DFT results

We ran PET-MAD-S 1.6 (machine-learned potential) on Hf2NbVN4 [P-1] (P-1 order with 80% unlike pairs) and found that its energy of formation is -1.57 eV per atom.

We ran SevenNet-0 (machine-learned potential) on cubic AlFe2Re [F-43m] and found that its energy of formation is -0.13 eV per atom.

When monoclinic Au5Mo [P2/m] is calculated with HSE06 (remark: doubtful: it includes the strain energy of another functional's geometry), the energy of formation is 0.25 eV per atom.

We ran LDA on YInSe3 [R3m] and found that its energy of formation is -1.18 eV per atom.

When Sn3InO [Cmcm] is calculated with r2SCAN, the energy of formation is -0.17 eV per atom.

When HfZrTaNbSn2 [Aem2] is calculated with mBEEF (remark: doubtful: it includes the strain energy of another functional's geometry), the energy of formation is -0.38 eV per atom.

We ran HSE06+D3(BJ) on hexagonal AsSb [P63mc] (remark: doubtful: it includes the strain energy of another functional's geometry) and found that its energy of formation is 0.32 eV per atom.

When YPd2Al3 [P6/mmm] is calculated with r2SCAN-L, the energy of formation is -0.85 eV per atom.

We ran rVV10 on C4MnNTe5 [C2/c] and found that its energy of formation is 0.80 eV per atom.

We ran HSE06+D3(BJ) on monoclinic C2H4N4 [Cc] (remark: doubtful: it includes the strain energy of another functional's geometry) and found that its energy of formation is 0.03 eV per atom.

When tetragonal Co3MnLa2P4 [P-4m2] is calculated with SevenNet-0 (machine-learned potential), the energy of formation is -0.95 eV per atom.

We ran PET-OMat-S (machine-learned potential) on tetragonal Zr4CoN5 [I4/m] (remark: not the ground state) and found that its energy of formation is -1.41 eV per atom.